## a-LaAlO3, reaction La-O + H2O → La-OH + H-O of one molecule with one La-O bond, one typical site with d(La–O) = 2.48 Å, CN(attacked La) = 8 O, CN(leaving O) = 4 La, ∠La–O–La = 94°, 98° and 147° to this bond
r²SCAN on r²SCAN+rVV10 geometries results
remark: not checked against measurements; a learned potential made the glass; other bonds change too; the search is unsure in glasses with a metal
energy of the unreacted molecule adjacent to the bond vs. the isolated molecule and guest-free glass: 0.01 eV

## low-k organosilicate glass (SiCOH) with a 1:3 CH3:Si ratio (Si30C10O55H30 supercell), reaction Si-O + H2O → Si-OH + H-O of one molecule with one Si-O bond, one representative site, d(Si–O) = 1.62 Å, ∠Si–O–Si = 132°, attacked Si bound to 4 O, leaving O to 2 Si
r²SCAN on r²SCAN+rVV10 geometries results
remark: not checked against measurements; the glass is a bond-switching model
energy of the unreacted molecule adjacent to the bond vs. the isolated molecule and guest-free glass: -0.34 eV